According to r2SCAN + transition-state theory with a kT/h prefactor, an O vacancy near the interface of amorphous HfO2 on amorphous In2O3 (5.4 Å into the amorphous HfO2 from interface 1, total charge +1, reaction: H in the O vacancy → the vacancy + H on a nearby anion) (remark: one path at one site in one model; the products have a lower arrangement; not checked against measurements) has a log10 of the zero-point-corrected reverse rate per second (at 125 °C) of 10.6 and a log10 of the zero-point-corrected reverse rate per second (at 400 °C) of 11.7.

At the r2SCAN+rVV10 + transition-state theory with a kT/h prefactor level, a Si dangling bond (backed by three Si, a centre of the Pb family) near the interface of SiO2 on Si(110) (0.7 Å into the Si from interface 2, total charge 0, reaction: Si• + HF → Si-F + H) (remark: one path at one site in one model; the released atom ends up bonded, not free; an end point may not be fully relaxed; more than one step, with one saddle converged; not checked against measurements) shows a log10 of the zero-point-corrected reverse rate per second (at 125 °C) of 1.2 and a log10 of the zero-point-corrected reverse rate per second (at 400 °C) of 6.2.

At the HSE06 + transition-state theory with a kT/h prefactor level, an O vacancy near the interface between amorphous Al2O3 and bixbyite In2O3(001), Al2O3 on top (7.2 Å into the bixbyite In2O3 from interface 2, total charge 0, reaction: the O vacancy + H2 → 2 H on its cations) (remark: one path at one site in one model; an end point may not be fully relaxed; not checked against measurements) shows a log10 of the zero-point-corrected reverse rate per second (at 125 °C) of -3.5 and a log10 of the zero-point-corrected reverse rate per second (at 400 °C) of 3.4.

According to HISS + transition-state theory with a kT/h prefactor, regular silicon-oxygen bond near the interface of amorphous ZrO2 on amorphous SiO2 (1.4 Å into the amorphous SiO2 from interface 1, total charge 0, reaction: Si-O + H2 → Si-H + H-O) (remark: one path at one site in one model; the products have a lower arrangement; not checked against measurements) has a log10 of the zero-point-corrected reverse rate per second (at 125 °C) of 0.1 and a log10 of the zero-point-corrected reverse rate per second (at 400 °C) of 5.6.

According to HSE06 + transition-state theory with a kT/h prefactor, oxygen vacancy near the a-HfO2/a-In3GaZn2O8 interface (1.4 Å into the amorphous HfO2 from interface 2, total charge +2, reaction: H in the O vacancy + H on a nearby anion → the vacancy + H2) (remark: one path at one site in one model; the H2 is bound to the site; an end point may not be fully relaxed; may include a change elsewhere in the stack; not checked against measurements) has a log10 of the zero-point-corrected reverse rate per second (at 125 °C) of 9.0 and a log10 of the zero-point-corrected reverse rate per second (at 400 °C) of 10.8.

According to RPBE + transition-state theory with a kT/h prefactor, oxygen vacancy near the a-La2O3/a-SiO2 interface (0.5 Å into the amorphous La2O3 from interface 1, total charge 0, reaction: the O vacancy + H2 → 2 H on its cations) (remark: one path at one site in one model; not checked against measurements) has a log10 of the zero-point-corrected reverse rate per second (at 125 °C) of 2.4 and a log10 of the zero-point-corrected reverse rate per second (at 400 °C) of 6.9.

At the r2SCAN + transition-state theory with a kT/h prefactor level, an N DB with two Si back bonds near the Si3N4/GaN interfaces on the polar faces (3.3 Å into the amorphous Si3N4 from interface 2, the N face, (000-1), of GaN against Si3N4, total charge 0, reaction: N-H → bare N + H on a nearby anion) (remark: one path at one site in one model; not checked against measurements) shows a log10 of the zero-point-corrected reverse rate per second (at 125 °C) of 9.0 and a log10 of the zero-point-corrected reverse rate per second (at 400 °C) of 10.9.

At the HSE06 + transition-state theory with a kT/h prefactor level, oxygen vacancy near the a-Al2O3/a-InGaZnO4 interface (1.6 Å into the amorphous InGaZnO4 from interface 2, total charge +1, reaction: H in the O vacancy → the vacancy + H on a nearby anion) (remark: one path at one site in one model; the products have a lower arrangement; not checked against measurements) shows a log10 of the zero-point-corrected reverse rate per second (at 125 °C) of 2.8 and a log10 of the zero-point-corrected reverse rate per second (at 400 °C) of 7.1.

According to r2SCAN + transition-state theory with a kT/h prefactor, an N dangling bond (backed by two Si and one Al) near the interface of Si3N4 on the polar faces of Al0.25Ga0.75N (1.2 Å into the amorphous Si3N4 from interface 1, the metal face, (0001), of Al0.25Ga0.75N against Si3N4, total charge 0, reaction: N• + H2 → N-H + H) (remark: one path at one site in one model; the released atom ends up bonded, not free; an end point may not be fully relaxed; not checked against measurements) has a log10 of the zero-point-corrected reverse rate per second (at 125 °C) of 7.0 and a log10 of the zero-point-corrected reverse rate per second (at 400 °C) of 9.6.

According to LC-ωPBE + transition-state theory with a kT/h prefactor, a Ge dangling bond backed by two Si and one Ge near the interface of SiO2 on relaxed Si0.5Ge0.5(001) (0.9 Å into the Si0.5Ge0.5 from interface 1, total charge 0, reaction: Ge• + H2O → Ge-OH + H) (remark: one path at one site in one model; the released atom ends up bonded, not free; the products have a lower arrangement; not checked against measurements) has a log10 of the zero-point-corrected reverse rate per second (at 125 °C) of 6.8 and a log10 of the zero-point-corrected reverse rate per second (at 400 °C) of 9.6.

According to HSE06 + transition-state theory with a kT/h prefactor, a Si dangling bond (backed by two Si and one Ge, a model of the Pb1 centre) near the interface of SiO2/Si0.75Ge0.25(001) strained to Si (1.0 Å into the Si0.75Ge0.25 from interface 1, total charge 0, reaction: Si-H + HF → Si-F + H2) (remark: one path at one site in one model; the products have a lower arrangement; not checked against measurements) has a log10 of the zero-point-corrected reverse rate per second (at 125 °C) of -5.9 and a log10 of the zero-point-corrected reverse rate per second (at 400 °C) of 2.0.

At the HSE06 + transition-state theory with a kT/h prefactor level, Si• with Ge, O and Si back bonds near the interface of HfO2/SiO2 on Si0.75Ge0.25(001) coherently strained to Si (0.6 Å into the Si0.75Ge0.25 from interface 1, the upper (001) face of Si0.75Ge0.25 against SiO2, total charge +1, reaction: Si-H → bare Si + H in a nearby bond) (remark: one path at one site in one model; this method missed its lab check) shows a log10 of the zero-point-corrected reverse rate per second (at 125 °C) of 3.7 and a log10 of the zero-point-corrected reverse rate per second (at 400 °C) of 7.7.